{"compound": "hexagonal Ir₃Ti₅", "space_group": "#193", "method": "r²SCAN", "electric field gradient V_zz at Ir [×10²¹ V/m²]": 8.26, "Ir-site field-gradient asymmetry parameter": 0.19, "Ir quadrupolar coupling constant C_Q (absolute value) [MHz]": 163, "max. NQR freq. (Ir) [MHz]": 82.0}
{"compound": "tetragonal Al₂Ir₂Ni₂MnTi", "space_group": "#115", "method": "r²SCAN", "electric field gradient V_zz at Ir [×10²¹ V/m²]": -7.28, "Ir-site field-gradient asymmetry parameter": 0.34, "Ir quadrupolar coupling constant C_Q (absolute value) [MHz]": 144, "max. NQR freq. (Ir) [MHz]": 73.2}
{"compound": "orthorhombic Ga₉Pt₂Dy₃", "space_group": "#71", "method": "r²SCAN", "electric field gradient V_zz at Pt [×10²¹ V/m²]": -1.12, "Pt-site field-gradient asymmetry parameter": 0.46}
{"compound": "orthorhombic In₄PtBa", "space_group": "#63", "method": "r²SCAN", "electric field gradient V_zz at Pt [×10²¹ V/m²]": 2.91, "Pt-site field-gradient asymmetry parameter": 0.01}
{"compound": "Pd7PtCu4", "space_group": "P-1", "method": "r²SCAN", "electric field gradient V_zz at Pt [×10²¹ V/m²]": -4.17, "Pt-site field-gradient asymmetry parameter": 0.34}
{"compound": "orthorhombic In₃Ir₂TiHf₂", "space_group": "#38", "method": "r²SCAN", "electric field gradient V_zz at Ir [×10²¹ V/m²]": 19.1, "Ir-site field-gradient asymmetry parameter": 0.27, "Ir quadrupolar coupling constant C_Q (absolute value) [MHz]": 376, "max. NQR freq. (Ir) [MHz]": 190}
{"compound": "monoclinic IrFeZn₂O₆", "space_group": "#14", "method": "r2SCAN+U", "electric field gradient V_zz at Ir [×10²¹ V/m²]": -14.8, "Ir-site field-gradient asymmetry parameter": 0.95, "Ir quadrupolar coupling constant C_Q (absolute value) [MHz]": 292, "max. NQR freq. (Ir) [MHz]": 166}
{"compound": "triclinic C₆H₇AuN₄", "space_group": "#2", "method": "r2SCAN+rVV10", "electric field gradient V_zz at Au [×10²¹ V/m²]": -93.8, "Au-site field-gradient asymmetry parameter": 0.02, "Au quadrupolar coupling constant C_Q (absolute value) [MHz]": 1240, "max. NQR freq. (Au) [MHz]": 620}
{"compound": "orthorhombic Pt₂Mg₅Ca", "space_group": "#71", "method": "r²SCAN", "electric field gradient V_zz at Pt [×10²¹ V/m²]": -6.60, "Pt-site field-gradient asymmetry parameter": 0.00}
{"compound": "La2PtSn2", "space_group": "C2/m", "method": "r²SCAN", "electric field gradient V_zz at Pt [×10²¹ V/m²]": 13.8, "Pt-site field-gradient asymmetry parameter": 0.47}
{"compound": "orthorhombic IrCo", "space_group": "#59", "method": "r²SCAN", "electric field gradient V_zz at Co [×10²¹ V/m²]": 2.08, "Co-site field-gradient asymmetry parameter": 0.20, "Co quadrupolar coupling constant C_Q (absolute value) [MHz]": 21.1, "max. NQR freq. (Co) [MHz]": 4.50, "electric field gradient V_zz at Ir [×10²¹ V/m²]": 5.74, "Ir-site field-gradient asymmetry parameter": 0.96}
{"compound": "orthorhombic Au₂RhBa₅", "space_group": "#55", "method": "r²SCAN", "electric field gradient V_zz at Au [×10²¹ V/m²]": -11.0, "Au-site field-gradient asymmetry parameter": 0.38, "Au quadrupolar coupling constant C_Q (absolute value) [MHz]": 145, "max. NQR freq. (Au) [MHz]": 74.3}